Simulation summary

1. WTi2C2Si (P63/mmc), Bi substituting for Si, 1 in 8: BEEF-vdW electronic density of states near the Fermi level (within about 0.4 eV) 0.489 states/eV per atom
2. ZnSe (R3m), (11-20) slab, 4.0 Å film: PBEsol calculated electronic band gap 2.69 eV; vs observed: bulk ZnSe (cubic, F-43m): band gap 2.6 eV
3. Ba2WO5 (Pnma), sulfur replacing oxygen (SO) (site 3 of 4), 1 in 20: SOGGA (remark: doubtful: it includes the strain energy of another functional's geometry) substitution energy 3.14 eV
4. SrRh6SbAs3 (P-6m2), neutral rhodium-site vacancy (VRh) (11-fold site), 33-atom cell, from the pure elements: r2SCAN+SOC (remark: doubtful: it includes the strain energy of another functional's geometry) E_f 0.90 eV